According to r²SCAN, ScO (space group P63/mmc) has a ρ(300 K) of 29.8 μΩ·cm.
At the r²SCAN level, TiTaAl2 (space group Cmmm, orthorhombic) shows a ρ(300 K) of 16.2 μΩ·cm.
At the r²SCAN level, Pd (space group Fm-3m, cubic) (-0.8% biaxial strain in the (110) plane) shows a ρ(300 K) of 9.3 μΩ·cm. Measurements on unstrained Pd (Fm-3m) find a resistivity of 10.8 μΩ cm (293 K).
At the r²SCAN level, Ti2B (space group R3m, rhombohedral) shows a ρ(300 K) of 69.7 μΩ·cm.
According to r²SCAN, TaNbMo (space group Imma, orthorhombic) (on the lattice of ZrNbMo) has a ρ(300 K) of 20.1 μΩ·cm.
According to PBEsol, LiCuZn2 (space group Immm, orthorhombic) has a ρ(300 K) of 4.5 μΩ·cm.
According to PBEsol, ScAlGa (space group Cmcm) has a ρ(300 K) of 25.0 μΩ·cm.
At the r²SCAN level, TiTaNbAl9 (space group Fmm2) shows a ρ(300 K) of 22.2 μΩ·cm.
According to PBEsol, Ba2PdGe (space group R3m) has a ρ(300 K) of 61.5 μΩ·cm.
At the PBEsol level, Sc2AsO (space group R-3m, rhombohedral) shows a ρ(300 K) of 65.7 μΩ·cm.
At the PBEsol level, WVGeSi3 (space group Cm, monoclinic) shows a ρ(300 K) of 15.6 μΩ·cm.
At the PBEsol level, Ta2RhNiCu2Al2 (space group P-4m2, tetragonal) (on the lattice of Hf2RhNiCu2Al2) shows a ρ(300 K) of 61.2 μΩ·cm.
According to r²SCAN, YZrP2 (space group P4/mmm, tetragonal) has a ρ(300 K) of 26.8 μΩ·cm.
According to PBEsol, ScAlSi (space group I4/mmm, tetragonal) has a ρ(300 K) of 20.3 μΩ·cm.
At the r²SCAN level, LaYPd2 (space group Amm2) shows a ρ(300 K) of 22.7 μΩ·cm.
According to r²SCAN, CaCdCu4 (space group F-43m, cubic) has a ρ(300 K) of 13.0 μΩ·cm.
At the PBEsol level, WCo (space group P4/mmm, tetragonal) shows a ρ(300 K) of 7.4 μΩ·cm.
According to PBEsol, RuNi2Cu (space group P-6m2, hexagonal) (-1.5% uniaxial strain along [1-100]) has a ρ(300 K) of 8.9 μΩ·cm.
According to r²SCAN, RhAl (space group P2/m, monoclinic) has a ρ(300 K) of 19.2 μΩ·cm.
According to r²SCAN, TiWSi4 (space group F222, orthorhombic) has a ρ(300 K) of 25.4 μΩ·cm.
According to r²SCAN, Ti2Ta4N3 (space group Cm, monoclinic) has a ρ(300 K) of 30.1 μΩ·cm.
According to r²SCAN, Ru2PdAl3 (space group Cmmm, orthorhombic) has a ρ(300 K) of 4.4 μΩ·cm.
According to PBEsol, MoN (space group Pm-3m, cubic) has a ρ(300 K) of 18.7 μΩ·cm.
According to PBEsol, IrPtSi2 (space group Pmc21, orthorhombic) has a ρ(300 K) of 24.5 μΩ·cm.